DFT results

With r2SCAN meta-GGA, we obtain for Ac1 B3 S6 (space group R3) a formation energy per atom of -1.05 eV/atom.